At the r2SCAN+rVV10 level, Rb2NaAmBr6 (Fm-3m) shows a formation energy per atom of -1.9 eV atom⁻¹.
At the r²SCAN level, O26S4Te4Tm4 (P-1) shows a second-order elastic constant C24 of -1.6 GPa, a second-order elastic constant C25 of -3.9 GPa, a second-order elastic constant C26 of 15.3 GPa, a second-order elastic constant C34 of -8.2 GPa, a second-order elastic constant C35 of -4.6 GPa and a second-order elastic constant C36 of 9.8 GPa.
According to r2SCAN+rVV10, Mn2Te6Tl3V (C2/m) has an unsigned on-site spin magnetic moment (Mn, w/ SOC) of 4.16 μB, an unsigned on-site spin magnetic moment (V, w/ SOC) of 2.34 μB and a spin contribution to the total magnetic moment with SOC of 10.51 μB per formula unit.
According to r²SCAN, CrGdO6Pt (P-31c) has a V/N of 12 Å³ per atom.